Compound; Symmetry; Case; Functional; Electronic DOS in a window of about ±0.4 eV centered on the Fermi energy [states/eV per atom]
α′-Ag3In; -; Ti_In, 1 in 8; optB88-vdW; 0.364
TiPtSi2; #31; Ga_Si (next to 4 Pt, 3 Si and 3 Ti), 1 in 16; HSE06; 0.321